DFT results

compound  space group  method  volume per atom [Å³ per atom]
CdZn2TeIBr3  C2221  r²SCAN  33.7
ordered SiTe0.5Se1.5  No. 5  r2SCAN+rVV10  27.6